PbTiCSe (R3m), -0.75% equibiaxial strain in (0001) by rev-vdW-DF2 -> strain perpendicular to the (0001) plane 0.502 %
Hf2Ta3V2C7 (R3m), +2.4% equibiaxial strain in (0001) by DFT (PBEsol) -> strain perpendicular to the (0001) plane -1.618 %